DFT results

When trigonal PdAuSb2 [No. 164] (at 1 GPa) is calculated with mBEEF, the volume is 21.3 Å³/atom.